Simulation summary

HSE gives bismuth replacing aluminum in magnesium aluminium oxide spinel (Fd-3m) a nearest-neighbour Bi–O distance, charge state -2 of 2.30 angstrom, a displacement of Bi from the lattice site in charge state -2 of 0.01 angstrom, a nearest-neighbour Bi–O distance, charge state -3 of 2.40 angstrom and a displacement of Bi from the lattice site in charge state -3 of 0.01 angstrom.
DD-RSH-CAM gives Bi incorporated on the Y sublattice (Bi_Y) in YAG (Al5Y3O12) (Ia-3d) a nearest-neighbour Bi–O distance, charge state +2 of 2.15 angstrom, a displacement of Bi from the lattice site in charge state +2 of 0.00 angstrom, a nearest-neighbour Bi–O distance, charge state +1 of 2.25 angstrom, a displacement of Bi from the lattice site in charge state +1 of 0.00 angstrom, a nearest-neighbour Bi–O distance, charge state 0 of 2.37 angstrom and a displacement of Bi from the lattice site in charge state 0 of 0.00 angstrom.